* CdTeSe (88.6% Se) (space group F-43m, #216), random alloy: HSE06 calculated band gap including spin-orbit coupling 1.33 eV, calculated band-gap bowing 0.62 eV, bowing parameter with spin-orbit coupling 0.73 eV
* α-SnSe (space group Pnma), Br on Se's site: r2SCAN+rVV10 with HSE06 band edges (remark: further charges may be stable) (+/0) level relative to the valence band maximum 1.04 eV, (+/0) level's depth below the conduction band minimum 0.00 eV
* HfSnS3 (space group Pnma, #62), Sn on the Hf site, at the defect's most favorable μ limit: r2SCAN+rVV10 with HSE06 band edges formation energy (EF = Eg/2) 0.33 eV
* GaAlSb2 (space group R3m, #160), vanadium at the Ga position, at the defect's most favorable μ limit: r2SCAN+rVV10 with HSE06 band edges formation energy at the VBM for charge state 0 1.47 eV, formation energy at the VBM for charge state -1 2.29 eV, formation energy at the VBM for charge state -2 3.93 eV
* SmSI (space group R-3m): r2SCAN+rVV10 (remark: 4f levels left out) calculated band gap of the monolayer 2.93 eV, calculated minimum direct band gap of the monolayer 3.30 eV
* Hg2Cd2ZnSe5 (space group I-4m2, #119), (1110) face, top layer Hg2Cd2ZnSe5, then Hg2Cd2ZnSe5, from the bulk band edges: r2SCAN+rVV10 ionisation energy 5.64 eV
* olivine-type Mg2SiS4 (space group Pnma), Si vacancy, in the growth that favours it most: r2SCAN with HSE06 band edges (remark: further charges may be stable) formation energy at the VBM for charge state +3 0.10 eV, formation energy at the VBM for charge state +2 -0.54 eV, formation energy at the VBM for charge state +1 0.74 eV, formation energy at the VBM for charge state 0 2.37 eV, formation energy at the VBM for charge state -1 5.41 eV, formation energy at the VBM for charge state -2 7.46 eV
* Co5Al4Ge (space group P4/mmm, #123), (101) face, top layer CoAl, then CoAl and CoGe: r2SCAN E_vac − EF 4.02 eV
* half-Heusler YbPdBi, (100) face, top layer a half layer of Pd, then YbBi: r2SCAN+rVV10 average surface stress (fxx + fyy)/2 (positive in tension) 0.5 N/m
* Ge7Si25 (space group P1, #1), Si vacancy, Wyckoff position 1a at (0.87, 0.88, 0.13), chemical potentials most favourable to the defect: r2SCAN with HSE06 band edges (remark: further charges may be stable) formation energy (EF = Eg/2) 3.35 eV
* Ce2Mo2C3 (space group C2/m), (100) surface, ending in half a plane of C over Ce: r2SCAN average surface stress (fxx + fyy)/2 (positive in tension) 0.2 N/m
* Li3Ga(BO3)2 (space group P-1, #2), (011) face, top layer Li, then LiO2: r2SCAN surface energy γ 0.29 J m-2
* MgGe2O5 (space group P-1, #2), Sb at the Ge position, Wyckoff position 1b at (0, 0, 0.5), most favourable chemical potential limit for the defect: r2SCAN with HSE06 band edges formation energy at the VBM for charge state +1 -2.59 eV, formation energy at the VBM for charge state -1 5.70 eV
* Co2FeGa (space group Fm-3m), neutral Fe vacancy, Fe-rich: r2SCAN (remark: ends as Co on Fe's site beside a vacancy of Co) formation enthalpy 1.75 eV
* rhombohedral DyOF, N at the O position: r2SCAN with HSE06 band edges (remark: further charges may be stable) number of unpaired electrons in the +3 charge state 2, number of unpaired electrons in the +2 charge state 1, number of unpaired electrons in the 0 charge state 1, number of unpaired electrons in the -1 charge state 0.00
* wurtzite ZnO (space group P63mc, #186), As interstitial defect: r2SCAN with HSE06 band edges (remark: further charges may be stable) (+/0) level relative to the valence band maximum 2.04 eV, (+/0) level's depth below the conduction band minimum 0.49 eV
* scheelite-type BaWO4, (001) face, top layer 2 O, then BaW: r2SCAN outward displacement of the outermost O atoms relative to the slab centre -0.12 Å
* CdIn2GeAs4 (space group I-42m, #121), Pr at the Cd position: HSE06 (remark: 4f levels left out) (+/0) level relative to the valence band maximum 0.47 eV, (+/0) level's depth below the conduction band minimum 0.00 eV
* Ta2Ni3S8 (space group Pbam), Ta vacancy, in the growth that favours it most: r2SCAN with HSE06 band edges (remark: further charges may be stable) formation energy (EF = Eg/2) 3.11 eV
* tetragonal ZrO2, Ru at the Zr position: DD-RSH-CAM (remark: further charges may be stable) (−/2−) level relative to the valence band maximum 4.64 eV, (−/2−) level's depth below the conduction band minimum 2.02 eV, (2−/4−) level relative to the valence band maximum 4.91 eV, (2−/4−) level's depth below the conduction band minimum 1.75 eV
* YCu6O8 (space group Fm-3m), dilute Rh solute: r2SCAN (remark: it replaces Y; with a chemical potential of -8.09 eV for the replaced atom) enthalpy of dissolution of the solute from its elemental form -0.36 eV
* majindeite (Mg2Mo3O8), Nb at the Mo position: r2SCAN with HSE06 band edges (+/0) level relative to the valence band maximum 1.05 eV, (+/0) level's depth below the conduction band minimum 1.94 eV, (0/−) level relative to the valence band maximum 1.81 eV, (0/−) level's depth below the conduction band minimum 1.17 eV
* La2Ti2O7 (space group Cmc21, #36), (010) face, top layer O, then LaO: r2SCAN outward displacement of the outermost O atoms relative to the slab centre -0.07 Å
* C4H6O6Zn (space group P21/c, #14): r2SCAN+rVV10 calculated band gap of the monolayer 3.35 eV
* tetragonal SrHfO3, (110) face, top layer Sr2O2, then O and, on the other side, top layer O, then Hf2O2: r2SCAN average surface energy 1.29 J m-2, occupied surface-state level above the bulk VBM 0.78 eV, isotropic part of the mean tensile surface stress 1.2 N/m
* Zn3(AsO4)2 (space group P21/c, #14), Al at the Zn position, crystallographic site 2a located at 0, 0, 0: r2SCAN with HSE06 band edges (remark: further charges may be stable) number of unpaired electrons in the +1 charge state 0.00, number of unpaired electrons in the 0 charge state 1
* Li4TaNb3O12 (space group R3, #146), Li vacancy, crystallographic site 3a located at 0, 0, 0.25: r2SCAN with HSE06 band edges number of unpaired electrons in the +2 charge state 1, number of unpaired electrons in the +1 charge state 0.00, number of unpaired electrons in the -1 charge state 0.00
* DyB2C2 (space group P4/mbm), (100) surface, ending in half a plane of Dy over B: r2SCAN average surface stress (fxx + fyy)/2 (positive in tension) 0.1 N/m
* Chevrel-phase HgMo6S8, (11-20) face, top layer S, then MoS: r2SCAN surface energy γ 0.56 J m-2
* La5Au2 (space group C2/c, #15), (100) face, top layer a half layer of La, then La and Au: r2SCAN average surface stress (fxx + fyy)/2 (positive in tension) 1.1 N/m
* Ba2Cu2Cd2S5 (space group C2/m, #12), N at the S position, Wyckoff position 4i (0.13, 0, 0.44): r2SCAN with HSE06 band edges number of unpaired electrons in the +1 charge state 0.00, number of unpaired electrons in the 0 charge state 1, number of unpaired electrons in the -1 charge state 0.00
* MgBeSn2P4 (space group I-4), Mg on Sn's site, site 2d at 0 0.5 0.75: r2SCAN with HSE06 band edges (remark: further charges may be stable) (−/2−) level relative to the valence band maximum 0.33 eV, (−/2−) level's depth below the conduction band minimum 1.55 eV